DFT-r2SCAN predicts that LaAu4Pd in F-43m has a cell volume per atom of 20.0 Å³/atom.
r²SCAN0 predicts that monoclinic Sr₂Ga₂Al₂TeS₇ in Cm (+2.4% uniaxial strain along [100]) has a computed lowest direct band-gap energy E_dir of 4.700 eV.
DFT-HSE06 gives orthorhombic BaZrTe₃ in Cmmm (remark: without LO-TO splitting) a highest Γ-point phonon frequency of 196 1/cm.
DFT-PBEsol gives cubic CoPt₇ in Fm-3m (remark: doubtful) a magnetic moment of 0.48 Bohr magnetons per atom.
SevenNet-l3i5 (machine-learned potential) predicts that BaAg2SiTe3Se in Cm has a cell volume per atom of 31.6 Å³/atom.
MACE-MPA-0 (machine-learned potential) gives orthorhombic Be₂PN₃ in Cmc2₁ a ΔHf of -1.08 eV per atom.
DFT (LDA) gives tetragonal MgSnSi₂Sb₄ in I-4 (remark: doubtful: it relaxed to a cell whose proportions differ from the given one's by over 8%) a ΔHf of 0.17 eV per atom.
DFT-PBEsol gives trigonal ordered Sc₀.₂₅Al₀.₇₅N in P3m1 (+1% biaxial strain in the (0001) plane) a cell volume per atom of 11.5 Å³/atom.
DFT-r2SCAN gives triclinic AlPOS₃ in P1 a cell volume per atom of 21.0 Å³/atom.
rVV10 predicts that ZrAs2O6F2 in P-3m1 (at 4 GPa) (remark: without LO-TO splitting) has a highest Γ-point phonon frequency of 964 1/cm.
DFT-r2SCAN predicts that monoclinic InGaAlVAs₄ in Pm (+2.4% uniaxial strain along [100], other dimensions held) has a magnetic moment of 0.25 Bohr magnetons per atom.
MS-PBEl predicts that L12 FePd₃ (at 10 GPa) has a density of states within about 0.2 eV of the Fermi energy of 0.694 states/eV per atom, an average vF of 3.827 10⁵ m/s, a degree of spin polarisation around EF of -41.50 % and a largest on-site spin moment of 3.399 μB. Experimentally, FePd3 (ordered, Pm-3m) at ambient pressure has an ordered moment of 3.1 μB (for Fe).
DFT-PBEsol predicts that monoclinic PtPdIn in C2/m (remark: without LO-TO splitting) has a highest Γ-point phonon frequency of 192 1/cm.
PET-OMAD-S (machine-learned potential) gives tetragonal ZrTiPt₂Si₂ in P-4m2 (-4.5% biaxial strain in the (001) plane) (remark: without LO-TO splitting) a highest Γ-point phonon frequency of 376 1/cm.
DFT (LDA) gives rhombohedral InAl₄P₂N₃ in R3m (remark: doubtful: it includes the strain energy of another functional's geometry) a ΔHf of -0.75 eV per atom.
DFT (LDA) gives Bi2Br4ICl in Cm a lowest zone-center optical phonon frequency (negative if imaginary) of 34.22 1/cm.